{"compound": "perovskite AlCTi3", "system": "Pb_{Al}, 1/8 substitution", "method": "LDA", "remark": "doubtful: it includes the strain energy of another functional's geometry", "substitution energy [eV]": 0.4}
{"compound": "rhombohedral LaNiO3", "space_group": "R-3c", "system": "Li_{Ni}, 1/8 substitution", "method": "HSE", "substitution energy [eV]": -5.2}
{"compound": "fluorite-type PtSn2", "system": "Ga_{Pt}, 1/8 substitution", "method": "GGA-PBEsol", "remark": "doubtful", "substitution energy [eV]": 2.0}
{"compound": "tetragonal Se4SnZn2", "space_group": "I-42m", "system": "Sb_{Sn}, 1/5 substitution", "method": "LDA", "remark": "doubtful: it includes the strain energy of another functional's geometry", "substitution energy [eV]": 1.4}
{"compound": "trigonal InN6Sc4Y", "space_group": "P3m1", "system": "Zr_{Sc} (site 3 of 4), 1/12 substitution", "method": "GGA-PBEsol", "substitution energy [eV]": -0.4}
{"compound": "trigonal Al9CoMoNb", "space_group": "P312", "system": "Zn_{Al} (site 3 of 4), 1/27 substitution", "method": "r2SCAN+SOC", "substitution energy [eV]": 0.7}
{"compound": "CGaMo2 MAX phase", "space_group": "P63/mmc", "system": "Li_{Mo}, 1/16 substitution", "method": "optB88-vdW", "remark": "doubtful: it includes the strain energy of another functional's geometry", "substitution energy [eV]": -0.4}
{"compound": "trigonal Mg3Nb6O11", "space_group": "P-3m1", "system": "As_{O} (next to 1 Mg and 3 Nb), 1/22 substitution", "method": "SevenNet-0 (machine-learned potential)", "substitution energy [eV]": 5.6}
{"compound": "triclinic ordered Ta0.5Nb0.5As0.5P0.5", "space_group": "P1", "system": "Sn_{P} (next to 2 Nb and 4 Ta), 1/12 substitution", "method": "PET-MAD-S 1.6 (machine-learned potential)", "substitution energy [eV]": 3.0}
{"compound": "orthorhombic Al4Cu2NiRu", "space_group": "Amm2", "system": "Si_{Al} (site 1 of 2), 1/16 substitution", "method": "MACE-MPA-0 (machine-learned potential)", "substitution energy [eV]": 0.6}
{"compound": "rhombohedral CoH6La", "space_group": "R-3m", "system": "Zr_{La}, 1/4 substitution", "method": "GGA-PBEsol", "substitution energy [eV]": 2.6}
{"compound": "tetragonal Ga3V", "space_group": "I4/mmm", "system": "Sn_{Ga} (site 2 of 2), 1/27 substitution", "method": "r2SCAN+rVV10", "substitution energy [eV]": 1.3}